Simulation summary

Task: estimate the r2SCAN+rVV10 result for RbKBa3Hf2O5ClF5 in P4/nmm.
Answer: density 5.82 g/cc and cohesive energy of the solid 5.94 eV per atom

Task: estimate the r²SCAN result for Mg3AsN in Imma.
Answer: density 3.61 g/cc, formation energy ΔEcp relative to the most competing phases -35 meV atom⁻¹ and cohesive energy of the solid 3.45 eV per atom

Task: estimate the r²SCAN result for Al2V4O9 in P-3c1.
Answer: density 4.70 g/cc, formation energy ΔEcp relative to the most competing phases 20 meV atom⁻¹ and cohesive energy of the solid 6.27 eV per atom

Task: estimate the r²SCAN result for Ta3CN2 in P-62m.
Answer: density 14.71 g/cc, formation energy ΔEcp relative to the most competing phases 130 meV atom⁻¹, cohesive energy of the solid 7.81 eV per atom and N(EF) 0.48 per eV per atom